Relaxed structures from a DFT study of Si on C's site near the interface of nitrided SiO2 on the polar faces of 4H-SiC

They can include metastable forms and reference structures, such as a clean host or a free molecule. Learned potentials proposed many of the starting structures, and made any amorphous part.

A periodic cell (C165H6N26O124Si245), relaxed in HSE06:
566
Lattice="10.6704 11.089 0 -11.524 11.089 0 -0.4669 -0.38 26.8402" pbc="T T T"
C 3.243 7.273 0.55
C -3.531 11.783 0.561
C 7.578 11.814 0.556
C -5.146 17.567 0.613
C 0.198 7.955 0.699
C -9.491 13.151 0.731
C 1.611 13.152 0.729
C 2.863 18.384 0.704
C -0.227 19.032 0.687
C -0.961 2.953 0.813
C -4.759 6.523 0.762
Si 5.039 7.862 0.849
N 5.427 9.64 0.757
C -1.388 14.023 0.82
C 1.216 5.063 0.886
N -2.724 8.787 0.91
N 8.378 8.797 0.901
N -5.691 9.566 0.893
N -0.549 10.97 0.925
N 10.549 10.976 0.92
N 4.587 12.494 0.941
C 0.795 16.147 0.881
N -1.846 5.828 1.028
N -8.646 10.251 0.964
N 2.459 10.258 0.956
N -6.514 12.462 0.951
N -4.42 14.686 0.995
N 6.675 14.71 0.993
N -7.328 15.365 0.992
N 3.772 15.386 0.992
N -2.266 16.906 1.021
Si -6.07 7.856 1.304
Si 1.994 8.556 1.324
Si -1.056 9.292 1.326
Si -3.994 10.004 1.278
Si 7.115 10.034 1.25
Si -1.791 12.221 1.331
Si 9.313 12.238 1.325
Si 1.565 19.64 1.344
Si -1.473 20.382 1.314
Si 0.767 3.337 1.444
Si 2.955 5.516 1.426
Si -3.05 7.079 1.42
Si -6.957 10.757 1.388
Si 4.148 10.781 1.358
Si -9.944 11.415 1.381
Si 1.154 11.417 1.38
Si -4.836 12.983 1.372
Si 6.262 13.008 1.368
Si -7.762 13.672 1.388
Si 3.338 13.695 1.381
Si 0.344 14.421 1.442
Si -5.68 15.861 1.439
Si 2.523 16.612 1.443
Si -3.47 18.169 1.395
Si -2.317 4.145 1.452
Si -0.159 6.255 1.487
Si -2.743 15.22 1.45
Si 5.42 15.876 1.454
Si -0.58 17.335 1.48
Si 4.987 7.751 3.062
C -6.103 7.774 3.216
C 1.915 8.515 3.23
C -1.006 9.249 3.232
C -3.975 10.021 3.203
C 7.176 10.091 3.186
C -1.842 12.222 3.232
C 9.274 12.245 3.226
C 1.568 19.588 3.241
C -1.387 20.332 3.224
C 0.732 3.321 3.307
C -2.265 4.093 3.317
C 2.833 5.513 3.304
C -0.126 6.29 3.337
C -3.121 7.056 3.294
C -6.956 10.729 3.27
C 4.129 10.808 3.252
C -9.944 11.469 3.268
C 1.147 11.476 3.267
C -4.802 12.913 3.258
C 6.288 12.958 3.258
C -7.811 13.669 3.28
C 3.282 13.714 3.273
C 0.323 14.425 3.307
C -2.686 15.173 3.316
C -5.643 15.841 3.314
C 5.433 15.924 3.318
C 2.464 16.663 3.309
C -0.517 17.37 3.329
C -3.474 18.128 3.28
Si 0.302 1.606 3.899
Si 2.425 3.8 3.923
Si -0.552 4.562 3.936
Si -3.539 5.331 3.935
Si 1.584 6.787 3.923
Si -1.416 7.541 3.92
Si -4.399 8.295 3.874
Si 6.9 8.366 3.921
Si -7.387 9.004 3.877
Si 3.554 9.155 3.926
Si 0.675 9.75 3.882
Si -2.277 10.49 3.864
Si 8.866 10.522 3.85
Si -5.248 11.213 3.895
Si 5.853 11.243 3.892
Si -8.237 11.952 3.908
Si 2.852 12.006 3.898
Si -0.13 12.699 3.897
Si -3.115 13.438 3.903
Si 7.985 13.449 3.902
Si -6.08 14.13 3.909
Si 5.001 14.189 3.91
Si 2.025 14.936 3.925
Si -0.971 15.65 3.933
Si -3.96 16.413 3.936
Si 4.161 17.155 3.919
Si 1.178 17.879 3.92
Si -1.791 18.616 3.91
Si 0.302 20.83 3.885
Si 4.535 5.844 3.997
C 0.301 1.607 5.79
C 2.442 3.827 5.808
C -0.548 4.57 5.814
C -3.539 5.326 5.814
C 1.591 6.793 5.813
C -1.411 7.539 5.804
C -4.403 8.282 5.781
C 6.728 8.294 5.81
C -7.386 9.003 5.783
C 3.685 9.03 5.814
C 0.717 9.74 5.781
C -2.267 10.482 5.767
C 8.842 10.486 5.759
C -5.249 11.222 5.794
C 5.849 11.227 5.794
C -8.234 11.959 5.799
C 2.861 11.974 5.794
C -0.129 12.7 5.787
C -3.113 13.44 5.795
C 7.986 13.442 5.794
C -6.089 14.171 5.8
C 5.006 14.186 5.798
C 2.02 14.93 5.807
C -0.974 15.66 5.811
C -3.969 16.416 5.817
C 4.155 17.153 5.804
C 1.165 17.882 5.808
C -1.827 18.626 5.798
C 0.303 20.826 5.781
C 4.572 6.024 5.853
Si 0.733 3.333 6.418
Si -2.264 4.086 6.413
Si 2.864 5.551 6.443
Si -0.129 6.306 6.417
Si -3.119 7.05 6.426
Si -6.102 7.784 6.425
Si 4.994 7.784 6.395
Si 1.993 8.519 6.444
Si -0.986 9.261 6.42
Si -3.971 9.996 6.416
Si 7.138 10.011 6.427
Si -6.956 10.726 6.42
Si 4.137 10.745 6.433
Si -9.942 11.459 6.405
Si 1.152 11.463 6.402
Si -1.836 12.2 6.401
Si 9.265 12.202 6.401
Si -4.815 12.942 6.426
Si 6.281 12.951 6.422
Si -7.796 13.685 6.418
Si 3.301 13.697 6.417
Si 0.309 14.426 6.414
Si -2.69 15.174 6.412
Si -5.665 15.894 6.449
Si 5.427 15.914 6.428
Si 2.452 16.655 6.422
Si -0.549 17.393 6.416
Si -3.531 18.137 6.437
Si 1.583 19.603 6.429
Si -1.403 20.349 6.413
C -1.408 1.106 8.279
C 0.735 3.337 8.298
C -2.27 4.09 8.284
C -5.249 4.823 8.315
C 2.871 5.559 8.313
C -0.135 6.31 8.293
C -3.117 7.046 8.317
C -6.105 7.779 8.315
C 4.993 7.779 8.299
C -9.091 8.513 8.325
C 1.999 8.512 8.335
C -0.98 9.261 8.312
C -3.971 9.994 8.308
C 7.13 10.002 8.314
C -6.958 10.727 8.316
C 4.14 10.735 8.323
C -9.94 11.454 8.284
C 1.158 11.455 8.282
C -1.834 12.193 8.278
C -4.816 12.949 8.314
C 6.28 12.954 8.312
C -7.79 13.692 8.296
C 3.307 13.696 8.295
C 0.311 14.427 8.295
C -2.695 15.178 8.284
C -5.671 15.904 8.329
C 2.453 16.654 8.299
C -0.558 17.399 8.291
C -3.537 18.132 8.324
C -1.404 20.351 8.307
Si -1.005 2.839 8.869
Si -3.966 3.595 8.938
Si 1.159 5.096 8.899
Si -1.83 5.806 8.935
Si -4.825 6.548 8.947
Si -2.686 8.773 8.943
Si -5.677 9.495 8.949
Si 5.42 9.496 8.945
Si -11.64 10.985 8.936
Si -0.543 10.985 8.937
Si -3.536 11.717 8.937
Si 7.56 11.723 8.941
Si -6.526 12.455 8.942
Si 4.572 12.46 8.945
Si -9.489 13.167 8.889
Si 1.61 13.168 8.888
Si -1.43 13.927 8.867
Si -4.388 14.678 8.945
Si 0.739 16.186 8.891
Si -2.252 16.892 8.938
Si -5.251 17.637 8.944
Si -3.11 19.863 8.943
Si -7.809 7.281 8.959
Si 3.289 7.28 8.957
Si 0.288 8.022 8.959
Si -8.668 10.236 8.957
Si 2.429 10.238 8.959
Si -7.38 15.414 8.956
Si 3.718 15.418 8.951
Si -0.134 19.112 8.953
C -1.013 2.836 10.716
C -9.478 13.157 10.748
C 1.62 13.157 10.747
C -1.438 13.924 10.714
C -3.959 3.599 10.831
C 1.163 5.109 10.756
C -1.826 5.802 10.835
C -4.822 6.546 10.84
C -2.683 8.78 10.834
C -5.684 9.484 10.848
C 5.413 9.484 10.845
C -11.633 10.993 10.84
C -0.535 10.993 10.84
C -3.535 11.722 10.832
C 7.562 11.726 10.835
C -6.531 12.455 10.835
C 4.566 12.458 10.837
C -4.383 14.686 10.835
C 0.74 16.198 10.75
C -2.25 16.889 10.836
C -5.249 17.635 10.839
C -3.108 19.87 10.834
C -7.817 7.271 10.863
C 3.28 7.271 10.863
C 0.277 8.018 10.864
C -8.674 10.23 10.866
C 2.423 10.231 10.867
C -7.377 15.418 10.861
C 3.721 15.419 10.857
C -0.148 19.107 10.86
Si 0.731 3.335 11.143
Si 0.306 14.424 11.141
Si -1.388 1.146 11.437
Si -2.232 4.065 11.438
Si -3.107 7.049 11.435
Si -1.814 12.234 11.435
Si -4.824 12.962 11.44
Si 6.273 12.965 11.441
Si -2.656 15.153 11.439
Si -3.533 18.138 11.434
Si -5.232 4.824 11.478
Si 2.843 5.542 11.49
Si -0.123 6.277 11.492
Si -6.112 7.752 11.493
Si 4.986 7.752 11.493
Si -9.113 8.496 11.485
Si 1.984 8.496 11.485
Si -0.98 9.283 11.476
Si -3.978 10.001 11.453
Si 7.119 10.001 11.452
Si -6.958 10.727 11.46
Si 4.14 10.727 11.46
Si -9.935 11.485 11.502
Si 1.163 11.486 11.503
Si -7.82 13.69 11.462
Si 3.278 13.692 11.462
Si -5.658 15.912 11.478
Si 2.418 16.631 11.489
Si -0.547 17.366 11.488
Si -1.406 20.372 11.475
C 0.733 3.329 12.866
C 0.307 14.419 12.864
C -1.37 1.173 13.334
C -3.099 7.061 13.297
C -3.989 10.011 13.338
C 7.108 10.011 13.337
C -6.962 10.712 13.349
C 4.136 10.713 13.349
C -1.797 12.262 13.332
C -4.841 12.975 13.307
C 6.256 12.976 13.309
C -3.525 18.15 13.297
C -2.194 4.051 13.355
C -5.192 4.833 13.392
C 2.822 5.503 13.426
C -0.13 6.253 13.442
C -6.13 7.721 13.413
C 4.967 7.722 13.414
C -9.131 8.485 13.368
C 1.966 8.486 13.369
C -0.987 9.315 13.383
C -7.837 13.703 13.368
C 3.26 13.704 13.369
C -2.62 15.14 13.354
C -5.618 15.922 13.392
C 2.396 16.592 13.425
C -0.556 17.342 13.439
C -1.412 20.404 13.383
C -9.933 11.507 13.488
C 1.164 11.508 13.489
Si 0.357 1.841 13.889
Si -2.691 2.359 13.923
Si 2.209 3.737 13.88
Si -0.374 4.383 13.894
Si -3.433 5.334 13.919
Si -7.415 8.983 13.924
Si 3.682 8.984 13.925
Si -2.296 10.557 13.941
Si 8.801 10.556 13.941
Si -5.27 11.252 13.94
Si 5.827 11.253 13.941
Si -0.069 12.931 13.887
Si -3.118 13.448 13.921
Si 1.783 14.826 13.88
Si -0.8 15.472 13.892
Si -3.858 16.423 13.919
Si -1.421 7.585 13.953
Si -4.399 8.266 13.965
Si 6.699 8.266 13.964
Si -8.191 11.979 13.999
Si 2.907 11.98 14
Si -6.104 14.218 13.986
Si 4.993 14.219 13.987
Si -1.846 18.674 13.952
Si -6.547 5.961 14.052
Si 4.55 5.962 14.052
Si 1.565 6.735 14.079
Si -10.379 9.744 14.063
Si 0.716 9.745 14.064
Si 1.138 17.822 14.078
C 0.734 3.301 15.179
C 0.307 14.39 15.177
H -4.385 8.263 15.444
H 6.714 8.262 15.444
O -3.14 5.46 15.531
O -7.612 8.94 15.546
O 3.482 8.942 15.547
O -3.561 16.548 15.53
O -2.709 2.192 15.561
O -2.551 10.744 15.575
O 8.546 10.741 15.574
O -7.885 12.06 15.622
O 3.213 12.062 15.623
O -3.137 13.283 15.559
O 4.544 5.672 15.691
N -1.593 7.783 15.664
N -5.225 11.504 15.682
N 5.872 11.504 15.682
N -6.152 14.194 15.746
N 4.946 14.196 15.748
O 4.117 16.761 15.692
N -2.014 18.871 15.664
N 0.734 9.431 15.809
N 0.312 20.517 15.806
N 1.63 6.8 15.856
N 1.204 17.886 15.856
Si -3.606 11.849 16.184
Si 7.492 11.846 16.185
H 0.719 3.273 16.266
Si -8.967 8.438 16.28
Si 2.126 8.442 16.283
Si -6.47 12.556 16.282
Si 4.629 12.558 16.285
H 0.291 14.362 16.264
Si -2.11 6.327 16.424
Si -2.531 17.416 16.425
O -0.74 5.451 16.689
Si -0.619 8.78 16.691
Si -6.513 15.583 16.728
Si 4.585 15.585 16.731
O -1.163 16.539 16.695
Si -1.039 19.867 16.689
Si 0.607 6.262 17.167
Si 0.185 17.35 17.172
O -4.976 5.183 17.703
O -2.877 6.776 17.743
O 0.029 7.687 17.714
O -5.4 16.267 17.698
O -3.302 17.866 17.741
O -0.395 18.775 17.715
O -8.514 8.431 17.808
O 2.58 8.443 17.811
O -1.317 9.697 17.824
O -3.613 11.965 17.763
O 7.484 11.954 17.764
O -7.596 15.018 17.837
O 3.504 15.018 17.842
O -1.729 20.793 17.819
O -6.624 12.601 17.896
O 4.477 12.604 17.9
Si -4.224 6.356 18.514
Si -4.643 17.432 18.515
O 1.152 5.658 18.593
O 0.734 16.749 18.599
O -5.14 7.681 18.687
O 5.966 7.665 18.709
Si -7.527 13.669 18.746
O 0.267 0.673 18.841
O -0.142 11.745 18.823
Si 3.573 13.669 18.751
O -9.011 13.077 18.955
O 2.089 13.073 18.954
Si -1.082 10.478 19.213
Si -1.51 21.565 19.215
Si -8.638 8.859 19.342
O -5.068 10.341 19.306
O 6.019 10.331 19.305
Si -3.902 11.471 19.262
Si 7.191 11.456 19.261
Si 2.464 8.855 19.352
O -9.044 10.422 19.36
O 2.074 10.422 19.39
Si -9.808 11.835 19.565
Si 1.296 11.831 19.567
Si -5.569 8.845 19.729
Si 5.532 8.834 19.741
O -2.523 10.841 19.77
O 8.563 10.808 19.765
O -3.663 5.821 19.924
O -4.075 16.874 19.912
Si 0.673 6.377 20.007
O -7.158 8.789 19.971
O 3.943 8.763 19.981
Si 0.258 17.463 20.017
O -0.962 6.21 20.101
O 1.425 7.834 20.077
O -4.111 12.812 20.134
O 6.987 12.794 20.135
O -1.377 17.283 20.105
O 1.001 18.926 20.077
O -6.897 13.858 20.212
O 4.191 13.858 20.222
O -0.378 9.83 20.562
O -0.803 20.918 20.563
Si -2.296 5.505 20.727
Si -2.713 16.589 20.735
O -2.183 3.877 20.81
O -2.6 14.964 20.865
O -4.893 8.465 21.136
O 6.218 8.478 21.153
O -10.096 11.962 21.166
O 0.986 11.971 21.164
Si -3.181 2.7 21.318
Si -3.611 13.783 21.339
O 1.173 5.656 21.375
O 0.759 16.758 21.393
Si -6.398 13.675 21.732
Si 4.699 13.684 21.742
Si -10.884 10.692 21.828
Si 0.208 10.695 21.827
O -4.986 14.456 21.896
O 6.117 14.457 21.881
O -2.52 6.081 22.21
O -3.474 10.402 22.158
O 7.602 10.461 22.155
O -6.075 12.143 22.168
O 5.008 12.149 22.18
O -2.953 17.217 22.194
O -2.436 1.86 22.488
Si -4.479 9.195 22.497
Si 6.634 9.23 22.502
O -2.889 12.912 22.499
O -7.552 14.17 22.731
O -0.567 0.07 22.768
O -9.837 9.928 22.801
O 1.265 9.933 22.792
O -0.995 11.151 22.777
O 3.565 14.201 22.753
Si 1.316 5.771 22.972
Si -2.554 11.41 23.005
Si 8.551 11.446 23.001
Si 0.858 16.864 22.998
O -5.751 9.805 23.275
O 5.352 9.805 23.292
O 2.443 6.869 23.374
O -3.745 8.128 23.412
O 7.41 8.192 23.421
O 1.83 4.348 23.502
Si -3.36 6.577 23.475
Si -6.228 11.314 23.55
O 1.414 15.454 23.523
Si -3.791 17.714 23.456
O 1.897 18.006 23.461
Si 4.872 11.319 23.562
O -5.186 16.891 23.581
O -4.697 5.689 23.681
O -0.53 17.189 23.748
O -0.029 6.164 23.77
O -7.788 11.294 23.882
O 3.316 11.278 23.907
Si 3.175 3.635 24.007
Si 2.76 14.747 24.03
Si 2.038 10.346 24.161
Si -9.06 10.36 24.163
O -2.906 11.092 24.569
O 8.203 11.131 24.566
O 4.2 4.657 24.73
O -6.519 7.309 24.671
Si 5.313 5.812 24.815
Si -5.806 5.86 24.832
O -2.442 6.511 24.778
Si -8.112 7.52 24.795
Si 2.944 7.469 24.776
O -5.377 11.951 24.793
O 5.727 11.97 24.793
O 3.769 15.766 24.776
O -2.906 17.58 24.78
O 4.551 7.256 24.935
O 2.544 9.009 24.892
O -8.54 9.052 24.928
Si -0.951 6.064 25.102
O -10.007 11.226 25.134
O 1.098 11.214 25.139
O -8.883 13.625 25.063
O 2.218 13.623 25.061
Si -1.413 17.123 25.102
O -0.048 2.163 25.23
O -0.472 13.241 25.231
O -2.812 2.388 25.36
O -3.239 13.439 25.366
O -1.082 4.482 25.47
Si -3.915 11.943 25.525
Si 7.19 11.977 25.523
O -1.54 15.546 25.485
Si 1.428 1.654 25.694
Si 1.008 12.737 25.691
Si -1.349 2.928 25.837
Si -1.781 13.988 25.843
O 2.315 6.657 26.041
O -0.36 7.179 26.148
O -5.286 16.765 26.131
O 2.117 17.806 26.141
O -0.75 18.225 26.133
O -4.996 5.882 26.221
H 0.777 4.686 26.637
H 0.37 15.77 26.632
